r2SCAN predicts that a dilute As dopant in Y$_8$Si$_{11}$ [Imm2] (remark: it replaces Si; with a chemical potential of -0.2 eV for the replaced atom) has a heat of solution from its element of -0.91 eV.
r2SCAN with HSE06 band edges gives Li incorporated on the Zn sublattice in ZnCa$_2$N$_2$ [I4/mmm] (growth conditions giving the lowest defect formation energy) a formation energy with Fermi level at valence band top (charge 0) of 1.67 eV and a formation energy with Fermi level at valence band top (charge -1) of 1.74 eV.